Relaxed structures from a DFT study of these cases:
- a Si dangling bond (backed by three Si) with Sb in place of the Si near the interface of SiO2 on Si0.75Ge0.25(001) strained to Si
- a Si dangling bond (backed by three Si) near the interface of SiO2 on Si0.75Ge0.25(001) strained to Si

They can include metastable forms and reference structures, such as a clean host or a free molecule. Learned potentials proposed many of the starting structures, and made any amorphous part.

A periodic cell (Ge20H5O69SbSi112, charge -2), relaxed in r2SCAN:
207
Lattice="10.8886 0 0 0 10.8886 0 0.5327 0.1803 30.2467" pbc="T T T"
O 2.824 8.229 0.126
O 8.34 2.735 0.231
Sb 7.415 7.333 0.386
Si 4.421 4.111 0.649
Si 1.679 7.131 0.606
Si 3.935 9.345 0.656
Si 1.348 1.369 0.758
Si 7.267 1.598 0.777
Si 9.228 9.186 0.772
Si 9.449 3.788 0.873
Si 2.821 5.419 1.837
Si 2.848 0.069 1.996
Si 8.358 5.514 2.026
Si 0.129 8.227 1.991
Si 5.557 8.242 1.979
Si 5.705 2.792 2.076
Si 8.303 10.88 2.108
Si 10.925 2.608 2.207
Si 4.237 1.429 3.345
Si 1.514 4.078 3.317
Si 4.197 6.79 3.267
Si 7.015 4.163 3.433
Si 9.721 6.838 3.389
Si 1.498 9.576 3.367
Si 6.874 9.564 3.41
Si 9.599 1.302 3.558
Si 2.887 2.779 4.706
Si 2.882 8.185 4.66
Si 8.311 8.205 4.698
Si 8.309 2.777 4.809
Ge 0.146 5.417 4.761
Ge 5.526 5.459 4.752
Ge 5.522 10.915 4.794
Ge 0.123 10.831 4.853
Ge 1.546 6.844 6.143
Ge 6.957 6.861 6.149
Si 4.163 9.505 6.148
Ge 1.532 1.414 6.158
Ge 6.933 1.422 6.202
Si 4.188 4.088 6.168
Si 9.668 4.072 6.197
Si 9.608 9.481 6.198
Si 2.87 5.44 7.549
Si 8.302 5.431 7.523
Si 5.539 8.2 7.531
Si 10.99 8.154 7.529
Si 2.846 10.867 7.529
Si 11.009 2.732 7.56
Si 5.53 2.766 7.558
Si 8.293 10.878 7.551
Si 4.173 1.384 8.873
Si 9.631 1.378 8.909
Si 1.512 4.067 8.896
Si 6.949 4.083 8.893
Si 4.198 6.838 8.906
Si 9.638 6.801 8.883
Si 1.478 9.509 8.876
Si 6.917 9.532 8.899
Si 8.284 8.159 10.217
Si 2.867 2.732 10.267
Si 8.291 2.744 10.275
Ge 5.555 5.428 10.281
Ge 10.986 5.396 10.262
Si 2.84 8.199 10.258
Ge 10.975 10.844 10.28
Ge 5.509 10.903 10.264
Si 9.579 9.461 11.646
Ge 1.514 1.362 11.673
Ge 6.886 1.416 11.7
Si 4.202 4.055 11.69
Si 9.638 4.054 11.697
Ge 1.507 6.79 11.668
Ge 6.962 6.828 11.694
Si 4.142 9.562 11.676
Si 11.01 2.709 13.033
Si 10.913 8.094 12.994
Si 5.526 8.227 12.983
Si 8.209 10.805 12.975
Si 2.894 5.409 13.056
Si 8.316 5.414 13.083
Si 2.837 10.886 13.123
Si 5.507 2.771 13.151
Si 9.585 1.275 14.24
Si 1.398 9.416 14.302
Si 1.535 4.039 14.391
Si 4.242 6.874 14.357
Si 6.855 9.516 14.412
Si 4.155 1.412 14.543
Si 6.955 4.118 14.487
Si 9.622 6.792 14.479
Si 10.867 10.731 15.567
Si 8.348 2.633 15.685
Si 2.78 8.143 15.688
Ge 11.064 5.396 15.796
Ge 5.742 5.722 15.825
Si 8.247 8.209 15.783
Si 3.001 2.962 15.925
Ge 5.549 10.906 15.89
O 1.045 0.854 16.308
Si 10.049 3.604 16.962
Si 7.272 1.147 17.137
Si 4.181 4.59 17.065
Si 1.789 6.556 17.102
Si 3.931 9.596 17.085
Si 9.387 9.744 17.075
Si 0.786 1.999 17.42
O 2.295 2.61 17.437
Ge 6.911 7.169 17.479
O 3.002 5.59 17.649
O 8.34 10.89 17.652
H 3.007 10.509 17.817
O 4.987 3.968 18.348
H 9.628 3.96 18.332
O 1.083 7.201 18.429
O 9.965 8.961 18.411
O 6.783 2 18.452
Si 5.32 8.552 18.595
O 11.189 1.227 18.765
Si 6.295 3.401 19.093
Si 10.608 7.663 19.145
O 7.52 4.471 19.159
O 9.568 6.407 19.184
Si 7.98 6.032 19.357
O 5.915 9.843 19.459
O 4.742 7.527 19.762
Si 10.903 1.238 20.342
O 5.825 3.111 20.603
O 11.019 8.128 20.647
O 9.313 1.173 20.71
O 0.647 2.595 20.924
O 4.638 0.786 21.032
O 7.729 6.348 20.955
Si 5.625 10.401 20.951
O 0.685 10.774 20.954
O 3.241 2.96 21.258
Si 4.551 7.666 21.364
Si 4.707 2.345 21.468
O 1.576 4.963 21.63
Si 10.922 9.432 21.591
O 7.025 10.882 21.579
O 3.026 7.266 21.725
Si 8.582 0.251 21.835
Si 1.765 3.344 21.804
O 4.918 9.194 21.786
O 9.346 9.712 21.869
O 5.505 6.669 22.2
Si 7.012 6.125 22.392
Si 2.316 6.069 22.548
O 7.002 4.562 22.848
O 5.212 2.541 22.999
O 0.797 9.161 22.982
O 8.732 0.977 23.264
O 1.508 2.84 23.316
O 3.456 5.24 23.344
O 7.694 6.983 23.59
O 1.319 6.686 23.653
Si 6.215 3.519 23.819
H 1.962 3.255 24.057
Si 0.66 8.07 24.163
O 10.007 7.782 24.452
Si 8.106 1.23 24.724
O 7.218 2.584 24.67
O 5.358 4.399 24.875
Si 3.933 5.147 24.878
Si 8.579 7.244 24.922
O 7.206 10.828 25.158
O 4.061 6.621 25.511
O 1.363 8.618 25.488
O 2.779 4.244 25.573
O 9.354 1.473 25.719
O 8.743 5.843 25.727
O 7.962 8.39 25.895
O 5.452 8.862 25.949
H 2.862 10.589 25.99
Si 6.897 9.585 26.167
O 0.78 2.743 26.359
Si 4.551 7.687 26.635
Si 2.16 9.464 26.616
Si 10.18 2.281 26.847
Si 2.05 3.603 26.87
O 9.365 3.644 27.178
Si 8.979 5.221 27.21
O 3.251 8.426 27.256
O 3.116 2.635 27.596
O 5.283 4.16 27.625
O 5.392 6.838 27.73
O 1.113 10.036 27.701
O 6.946 10.205 27.663
O 1.63 4.811 27.84
O 5.378 1.447 27.938
O 10.195 6.056 27.906
O 7.594 5.373 28.014
O 10.378 1.252 28.077
Si 4.587 2.822 28.25
Si 6.015 5.453 28.313
Si 6.165 0.259 28.739
Si 0.578 5.572 28.812
Si 11.117 10.867 28.778
O 10.04 9.869 29.447
O 1.383 6.784 29.508
O 5.118 10.222 29.549
O 7.226 0.992 29.697
O 4.495 3.099 29.835
O 10.896 4.508 29.867
O 5.75 5.367 29.908
O 1.163 0.489 29.971
H 2.408 2.618 30.149

A periodic cell (Ge20H5O69SbSi112, charge -1, net moment 1 μB), relaxed in r2SCAN:
207
Lattice="10.8886 0 0 0 10.8886 0 0.5327 0.1803 30.2467" pbc="T T T"
O 2.821 8.213 0.14
O 8.336 2.722 0.239
Sb 7.402 7.315 0.37
Si 4.414 4.101 0.635
Si 1.671 7.113 0.598
Si 3.934 9.333 0.65
Si 1.333 1.344 0.746
Si 7.259 1.583 0.766
Si 9.218 9.172 0.756
Si 9.447 3.78 0.863
Si 2.817 5.408 1.835
Si 2.842 0.06 1.99
Si 8.349 5.508 2.016
Si 0.123 8.215 1.981
Si 5.558 8.226 1.975
Si 5.698 2.78 2.066
Si 8.297 10.868 2.101
Si 10.925 2.601 2.202
Si 4.234 1.416 3.341
Si 1.509 4.07 3.318
Si 4.197 6.773 3.264
Si 7.007 4.152 3.424
Si 9.715 6.825 3.382
Si 1.49 9.566 3.359
Si 6.869 9.553 3.406
Si 9.601 1.287 3.547
Si 2.884 2.768 4.71
Si 2.879 8.176 4.658
Si 8.307 8.194 4.703
Si 8.31 2.765 4.803
Ge 0.148 5.415 4.76
Ge 5.528 5.45 4.751
Ge 0.124 10.822 4.849
Ge 5.524 10.911 4.792
Ge 1.545 6.838 6.139
Ge 6.953 6.849 6.146
Si 4.164 9.501 6.143
Ge 1.528 1.403 6.154
Ge 6.934 1.413 6.196
Si 4.19 4.08 6.166
Si 9.669 4.066 6.188
Si 9.61 9.475 6.196
Si 2.872 5.441 7.547
Si 8.305 5.428 7.521
Si 5.544 8.196 7.529
Si 10.998 8.15 7.531
Si 2.848 10.867 7.528
Si 11.014 2.727 7.559
Si 5.539 2.759 7.556
Si 8.296 10.878 7.551
Si 4.179 1.379 8.872
Si 9.637 1.372 8.913
Si 1.515 4.065 8.896
Si 6.951 4.081 8.897
Si 4.204 6.833 8.908
Si 9.646 6.793 8.883
Si 1.48 9.509 8.881
Si 6.918 9.53 8.898
Si 8.291 8.158 10.219
Si 2.876 2.733 10.269
Si 8.297 2.742 10.284
Ge 5.566 5.431 10.286
Ge 10.995 5.396 10.266
Si 2.846 8.197 10.266
Ge 10.988 10.85 10.287
Ge 5.517 10.903 10.266
Si 9.589 9.465 11.645
Ge 1.525 1.364 11.677
Ge 6.889 1.413 11.7
Si 4.212 4.059 11.691
Si 9.648 4.056 11.702
Ge 1.511 6.787 11.669
Ge 6.971 6.827 11.696
Si 4.155 9.561 11.68
Si 11.026 2.71 13.042
Si 10.926 8.095 12.999
Si 5.543 8.229 12.991
Si 8.217 10.812 12.979
Si 2.903 5.418 13.061
Si 8.326 5.42 13.09
Si 2.849 10.893 13.129
Si 5.524 2.773 13.156
Si 9.596 1.278 14.245
Si 1.409 9.42 14.308
Si 1.546 4.046 14.4
Si 4.256 6.877 14.364
Si 6.868 9.519 14.421
Si 6.967 4.123 14.495
Si 9.637 6.793 14.489
Si 4.172 1.412 14.552
Si 10.884 10.739 15.577
Si 8.362 2.639 15.694
Si 2.794 8.148 15.694
Ge 11.079 5.401 15.808
Ge 5.757 5.728 15.834
Si 8.261 8.212 15.794
Si 3.014 2.965 15.935
Ge 5.566 10.909 15.899
O 1.062 0.871 16.299
Si 10.064 3.608 16.973
Si 7.287 1.152 17.145
Si 4.196 4.593 17.076
Si 1.804 6.563 17.112
Si 3.944 9.601 17.089
Si 9.405 9.748 17.087
Si 0.8 1.999 17.43
O 2.308 2.615 17.442
Ge 6.926 7.173 17.488
O 3.016 5.595 17.65
O 8.356 10.895 17.653
H 3.017 10.52 17.808
H 9.639 3.968 18.338
O 5.003 3.971 18.352
O 1.097 7.209 18.434
O 9.982 8.963 18.416
O 6.796 2.004 18.454
Si 5.33 8.556 18.602
O 11.196 1.211 18.76
Si 6.31 3.404 19.103
O 7.536 4.474 19.154
O 9.583 6.411 19.183
Si 10.623 7.667 19.157
Si 7.997 6.031 19.366
O 5.925 9.848 19.456
O 4.751 7.527 19.759
Si 10.915 1.234 20.343
O 5.841 3.113 20.609
O 9.326 1.173 20.711
O 11.032 8.13 20.655
O 0.663 2.598 20.9
O 4.649 0.79 21.028
O 7.741 6.345 20.958
Si 5.636 10.403 20.953
O 0.699 10.774 20.958
O 3.254 2.966 21.245
Si 4.559 7.665 21.364
Si 4.716 2.347 21.469
O 1.585 4.964 21.618
Si 10.935 9.435 21.602
O 7.038 10.882 21.575
O 3.033 7.266 21.721
Si 8.593 0.252 21.838
Si 1.776 3.345 21.79
O 4.928 9.194 21.781
O 9.358 9.715 21.875
O 5.513 6.665 22.194
Si 7.018 6.121 22.396
Si 2.322 6.068 22.542
O 7.008 4.559 22.851
O 5.215 2.542 23.001
O 0.805 9.162 22.994
O 8.734 0.98 23.266
O 1.515 2.832 23.298
O 3.461 5.237 23.338
O 1.325 6.682 23.648
O 7.697 6.982 23.591
Si 6.219 3.519 23.823
H 1.968 3.242 24.041
Si 0.666 8.062 24.166
O 10.013 7.77 24.456
Si 8.101 1.225 24.724
O 7.218 2.582 24.677
O 5.361 4.4 24.877
Si 3.932 5.14 24.873
Si 8.582 7.239 24.922
O 7.198 10.822 25.152
O 4.049 6.612 25.514
O 1.365 8.603 25.498
O 2.78 4.229 25.565
O 9.343 1.454 25.731
O 8.736 5.837 25.73
O 7.967 8.386 25.895
O 5.452 8.849 25.941
H 2.853 10.587 25.997
Si 6.895 9.576 26.156
O 0.774 2.73 26.35
Si 4.548 7.679 26.63
Si 2.16 9.455 26.62
Si 10.176 2.269 26.846
Si 2.044 3.591 26.856
O 9.365 3.634 27.183
Si 8.972 5.209 27.208
O 3.257 8.424 27.264
O 3.104 2.624 27.595
O 5.275 4.147 27.625
O 5.391 6.828 27.727
O 1.114 10.019 27.713
O 6.939 10.194 27.657
O 1.622 4.801 27.828
O 5.365 1.434 27.941
O 10.182 6.047 27.916
O 7.589 5.355 28.02
O 10.384 1.247 28.085
Si 4.574 2.811 28.244
Si 6.009 5.441 28.304
Si 6.16 0.246 28.728
Si 0.573 5.558 28.8
Si 11.104 10.848 28.774
O 10.015 9.849 29.433
O 1.379 6.768 29.505
O 5.119 10.207 29.55
O 7.221 0.977 29.692
O 4.477 3.089 29.833
O 10.903 4.496 29.867
O 5.742 5.359 29.904
O 1.124 0.446 30.003
H 2.392 2.575 30.116

A periodic cell (Ge20H5O69SbSi112), relaxed in r2SCAN:
207
Lattice="10.8886 0 0 0 10.8886 0 0.5327 0.1803 30.2467" pbc="T T T"
O 8.327 2.715 0.247
O 2.813 8.203 0.153
Sb 7.384 7.304 0.355
Si 4.402 4.095 0.622
Si 1.66 7.102 0.591
Si 3.927 9.327 0.644
Si 1.313 1.329 0.735
Si 9.203 9.163 0.742
Si 7.247 1.574 0.757
Si 9.441 3.777 0.854
Si 2.808 5.402 1.833
Si 2.832 0.057 1.983
Si 8.335 5.507 2.007
Si 0.112 8.208 1.971
Si 5.554 8.216 1.971
Si 5.686 2.773 2.057
Si 8.287 10.862 2.093
Si 10.921 2.6 2.199
Si 4.224 1.409 3.337
Si 1.498 4.069 3.32
Si 4.191 6.762 3.262
Si 6.994 4.146 3.415
Si 9.705 6.818 3.375
Si 6.86 9.548 3.402
Si 1.478 9.561 3.351
Si 9.598 1.277 3.537
Si 2.877 2.763 4.716
Si 2.871 8.172 4.659
Si 8.298 8.189 4.711
Si 8.306 2.757 4.8
Ge 0.145 5.418 4.76
Ge 5.527 5.446 4.752
Ge 0.121 10.819 4.847
Ge 5.52 10.912 4.791
Ge 1.537 6.836 6.138
Ge 6.944 6.842 6.146
Si 4.16 9.502 6.14
Ge 1.518 1.397 6.153
Ge 6.928 1.41 6.192
Si 4.187 4.079 6.166
Si 9.666 4.067 6.183
Si 9.608 9.476 6.197
Si 2.869 5.449 7.549
Si 8.302 5.433 7.524
Si 5.545 8.196 7.531
Si 11.002 8.153 7.538
Si 2.845 10.873 7.531
Si 11.015 2.728 7.561
Si 5.544 2.759 7.56
Si 8.293 10.885 7.555
Si 4.181 1.38 8.877
Si 9.639 1.372 8.922
Si 1.512 4.07 8.9
Si 6.949 4.086 8.904
Si 4.206 6.833 8.915
Si 9.649 6.792 8.888
Si 1.477 9.516 8.89
Si 6.915 9.535 8.901
Si 8.293 8.162 10.227
Si 2.88 2.739 10.277
Si 8.299 2.747 10.296
Ge 5.573 5.441 10.297
Ge 11.001 5.403 10.277
Si 2.849 8.201 10.279
Ge 5.522 10.91 10.274
Ge 10.996 10.861 10.3
Ge 1.532 1.372 11.687
Ge 6.889 1.416 11.706
Si 4.217 4.069 11.698
Si 9.654 4.063 11.711
Ge 1.512 6.792 11.677
Ge 6.976 6.832 11.705
Si 9.595 9.474 11.65
Si 4.163 9.567 11.689
Si 10.934 8.103 13.011
Si 5.554 8.236 13.003
Si 8.221 10.824 12.99
Si 11.036 2.718 13.055
Si 2.909 5.432 13.073
Si 8.333 5.431 13.104
Si 2.856 10.904 13.141
Si 5.534 2.782 13.167
Si 9.602 1.287 14.256
Si 1.416 9.43 14.319
Si 1.553 4.057 14.414
Si 4.266 6.885 14.377
Si 6.877 9.529 14.434
Si 6.974 4.134 14.51
Si 9.646 6.8 14.505
Si 4.182 1.42 14.566
Si 10.894 10.751 15.59
Si 8.372 2.65 15.707
Si 2.803 8.158 15.704
Ge 11.088 5.411 15.824
Ge 5.767 5.739 15.848
Si 8.271 8.221 15.808
Ge 5.577 10.918 15.912
Si 3.023 2.973 15.951
O 1.072 0.893 16.293
Si 10.074 3.617 16.988
Si 4.206 4.602 17.09
Si 1.813 6.575 17.127
Si 3.952 9.612 17.098
Si 9.417 9.758 17.102
Si 7.296 1.162 17.159
Si 0.808 2.005 17.444
O 2.316 2.623 17.452
Ge 6.936 7.182 17.502
O 3.025 5.606 17.657
O 8.366 10.905 17.658
H 3.021 10.536 17.804
H 9.645 3.981 18.35
O 5.014 3.98 18.359
O 1.105 7.22 18.443
O 9.992 8.97 18.425
O 6.802 2.013 18.461
Si 5.336 8.566 18.613
O 11.197 1.2 18.757
Si 6.318 3.411 19.117
O 7.545 4.481 19.157
O 9.591 6.419 19.189
Si 10.631 7.675 19.173
Si 8.009 6.034 19.381
O 5.931 9.859 19.458
O 4.754 7.533 19.759
Si 10.92 1.237 20.346
O 5.846 3.119 20.619
O 9.331 1.179 20.714
O 11.039 8.138 20.668
O 0.672 2.609 20.877
O 4.652 0.796 21.028
O 7.747 6.348 20.968
Si 5.64 10.412 20.959
O 0.706 10.781 20.967
O 3.258 2.975 21.243
Si 4.56 7.67 21.368
Si 4.716 2.352 21.475
O 1.586 4.974 21.607
Si 10.94 9.445 21.616
O 7.042 10.89 21.576
O 3.034 7.274 21.721
Si 8.597 0.26 21.843
Si 1.776 3.355 21.78
O 4.934 9.198 21.781
O 9.362 9.723 21.88
O 5.513 6.664 22.19
Si 7.016 6.121 22.403
Si 2.321 6.074 22.538
O 7.007 4.56 22.858
O 5.213 2.544 23.008
O 0.806 9.17 23.009
O 8.733 0.988 23.271
O 1.5 2.839 23.284
O 3.459 5.239 23.334
O 1.325 6.684 23.646
O 7.689 6.984 23.598
Si 6.216 3.52 23.829
H 1.957 3.241 24.029
Si 0.663 8.06 24.172
O 10.01 7.764 24.457
Si 8.093 1.224 24.727
O 7.212 2.582 24.687
O 5.356 4.404 24.881
Si 3.924 5.139 24.869
Si 8.58 7.237 24.925
O 7.19 10.819 25.148
O 4.034 6.608 25.519
O 1.357 8.591 25.512
O 2.773 4.222 25.558
O 9.329 1.444 25.744
O 8.73 5.833 25.734
O 7.966 8.383 25.901
O 5.448 8.841 25.938
H 2.841 10.586 26
Si 6.889 9.57 26.149
O 0.763 2.722 26.345
Si 4.541 7.676 26.628
Si 2.155 9.449 26.624
Si 10.168 2.263 26.847
Si 2.034 3.585 26.844
O 9.362 3.629 27.194
Si 8.963 5.203 27.208
O 3.257 8.426 27.272
O 3.09 2.618 27.592
O 5.265 4.139 27.627
O 5.383 6.824 27.728
O 1.115 10.012 27.729
O 6.931 10.186 27.654
O 1.611 4.793 27.82
O 5.351 1.427 27.945
O 10.166 6.043 27.928
O 7.581 5.347 28.027
O 10.383 1.246 28.093
Si 4.559 2.804 28.238
Si 5.999 5.435 28.296
Si 6.151 0.238 28.718
Si 0.566 5.55 28.791
Si 11.088 10.836 28.772
O 9.991 9.834 29.422
O 1.372 6.758 29.502
O 5.117 10.199 29.553
O 7.212 0.968 29.688
O 4.457 3.082 29.832
O 10.906 4.489 29.871
O 5.731 5.354 29.902
O 1.081 0.415 30.034
H 2.37 2.543 30.086

A periodic cell (Ge20H5O69SbSi112, charge +1, net moment 1 μB), relaxed in r2SCAN:
207
Lattice="10.8886 0 0 0 10.8886 0 0.5327 0.1803 30.2467" pbc="T T T"
O 8.329 2.712 0.25
O 2.809 8.203 0.154
Sb 7.373 7.292 0.337
Si 4.398 4.093 0.603
Si 1.654 7.101 0.574
Si 3.926 9.327 0.63
Si 1.304 1.319 0.714
Si 7.244 1.57 0.741
Si 9.192 9.157 0.718
Si 9.445 3.776 0.842
Si 2.808 5.402 1.827
Si 2.827 0.056 1.975
Si 5.679 2.771 2.047
Si 8.33 5.506 2
Si 0.103 8.209 1.961
Si 5.554 8.212 1.963
Si 8.287 10.857 2.085
Si 0.041 2.601 2.191
Si 4.188 6.763 3.248
Si 4.221 1.407 3.324
Si 1.499 4.071 3.311
Si 1.473 9.559 3.334
Si 6.989 4.143 3.4
Si 9.701 6.817 3.364
Si 6.858 9.546 3.39
Si 9.598 1.279 3.518
Si 2.874 2.761 4.714
Ge 5.526 5.449 4.748
Si 2.867 8.171 4.659
Si 8.295 8.187 4.71
Si 8.303 2.756 4.797
Ge 0.143 5.42 4.755
Ge 0.118 10.818 4.842
Ge 5.519 10.912 4.785
Ge 1.514 1.394 6.144
Ge 1.534 6.834 6.132
Ge 6.941 6.839 6.14
Si 4.16 9.503 6.13
Ge 6.926 1.406 6.184
Si 4.188 4.08 6.155
Si 9.665 4.067 6.172
Si 9.607 9.476 6.188
Si 8.302 5.431 7.527
Si 5.541 8.195 7.534
Si 11.003 8.153 7.541
Si 2.845 10.871 7.534
Si 11.013 2.728 7.563
Si 5.544 2.76 7.561
Si 2.868 5.447 7.551
Si 8.291 10.884 7.558
Si 4.18 1.381 8.872
Si 9.637 1.371 8.919
Si 1.513 4.068 8.896
Si 6.949 4.085 8.902
Si 4.204 6.831 8.912
Si 9.648 6.792 8.885
Si 1.478 9.514 8.889
Si 6.914 9.532 8.899
Si 8.291 8.16 10.235
Si 2.879 2.737 10.285
Si 8.297 2.746 10.305
Ge 5.574 5.441 10.304
Ge 11.002 5.403 10.283
Si 2.848 8.199 10.289
Ge 5.521 10.91 10.28
Ge 10.996 10.861 10.307
Ge 1.531 1.37 11.69
Ge 6.885 1.417 11.709
Si 4.218 4.068 11.7
Si 9.654 4.063 11.712
Ge 1.511 6.79 11.682
Ge 6.975 6.83 11.71
Si 9.594 9.473 11.652
Si 4.163 9.567 11.69
Si 10.933 8.102 13.021
Si 5.553 8.236 13.015
Si 8.219 10.822 12.997
Si 11.036 2.717 13.066
Si 2.909 5.429 13.084
Si 8.334 5.429 13.114
Si 5.534 2.783 13.177
Si 2.856 10.904 13.15
Si 9.599 1.287 14.259
Si 1.418 9.428 14.325
Si 1.553 4.055 14.422
Si 4.265 6.883 14.384
Si 6.878 9.528 14.442
Si 6.974 4.134 14.518
Si 9.646 6.799 14.513
Si 4.182 1.419 14.572
Si 10.894 10.752 15.597
Si 8.373 2.65 15.718
Si 2.803 8.157 15.713
Ge 11.089 5.41 15.834
Si 8.271 8.221 15.819
Ge 5.768 5.742 15.859
Ge 5.577 10.918 15.92
Si 3.024 2.972 15.963
O 1.069 0.906 16.282
Si 10.074 3.617 16.999
Si 4.207 4.602 17.101
Si 1.813 6.576 17.139
Si 3.952 9.613 17.104
Si 9.42 9.758 17.115
Si 7.296 1.162 17.169
Si 0.807 2.001 17.452
O 2.315 2.619 17.458
Ge 6.938 7.183 17.512
O 3.026 5.606 17.66
O 8.366 10.904 17.66
H 3.017 10.54 17.8
O 5.017 3.979 18.364
H 9.642 3.984 18.359
O 1.105 7.223 18.449
O 9.994 8.969 18.431
O 6.8 2.014 18.466
Si 5.335 8.569 18.623
O 11.193 1.182 18.752
Si 6.319 3.411 19.128
O 7.546 4.48 19.154
O 9.592 6.419 19.188
Si 10.632 7.675 19.186
Si 8.012 6.031 19.389
O 5.927 9.865 19.458
O 4.753 7.532 19.759
Si 10.921 1.231 20.345
O 5.848 3.12 20.627
O 9.333 1.176 20.712
O 11.037 8.137 20.678
O 0.677 2.608 20.855
O 4.652 0.798 21.031
O 7.745 6.348 20.969
Si 5.638 10.414 20.965
O 0.709 10.778 20.969
O 3.258 2.978 21.243
Si 4.556 7.67 21.37
Si 4.714 2.354 21.482
O 1.581 4.974 21.602
Si 10.943 9.447 21.626
O 7.044 10.888 21.575
O 3.03 7.273 21.716
Si 8.597 0.262 21.845
Si 1.773 3.355 21.771
O 4.932 9.197 21.78
O 9.365 9.726 21.889
O 5.51 6.663 22.189
Si 7.013 6.12 22.406
Si 2.318 6.072 22.534
O 7.007 4.56 22.86
O 5.21 2.545 23.014
O 0.809 9.17 23.017
O 8.73 0.998 23.269
O 1.486 2.832 23.271
O 3.459 5.236 23.326
O 1.329 6.682 23.648
O 7.686 6.988 23.596
Si 6.215 3.522 23.833
H 1.947 3.225 24.018
Si 0.665 8.055 24.175
O 10.012 7.755 24.459
Si 8.088 1.226 24.725
O 7.21 2.585 24.695
O 5.356 4.41 24.883
Si 3.921 5.139 24.86
Si 8.579 7.235 24.922
O 7.186 10.818 25.143
O 2.772 4.219 25.549
O 4.023 6.606 25.517
O 1.351 8.584 25.521
O 9.322 1.436 25.749
O 8.721 5.829 25.732
O 7.968 8.381 25.9
O 5.447 8.838 25.927
H 2.833 10.588 25.992
Si 6.888 9.566 26.136
O 0.758 2.718 26.335
Si 4.539 7.676 26.618
Si 2.156 9.449 26.62
Si 10.165 2.261 26.841
Si 2.029 3.581 26.829
O 9.363 3.628 27.197
Si 8.957 5.199 27.201
O 3.262 8.432 27.273
O 3.081 2.615 27.585
O 5.259 4.137 27.623
O 6.927 10.181 27.647
O 5.383 6.825 27.722
O 1.124 10.011 27.738
O 1.606 4.788 27.811
O 5.347 1.428 27.942
O 10.157 6.044 27.928
O 7.579 5.341 28.03
O 10.387 1.25 28.096
Si 4.55 2.803 28.226
Si 5.995 5.434 28.283
Si 6.149 0.236 28.702
Si 0.562 5.548 28.774
Si 11.079 10.831 28.763
O 9.974 9.824 29.402
O 1.37 6.757 29.492
O 5.115 10.202 29.548
O 7.21 0.963 29.681
O 4.442 3.081 29.825
O 10.909 4.494 29.868
O 5.725 5.355 29.894
H 2.356 2.513 30.042
O 1.045 0.392 30.058
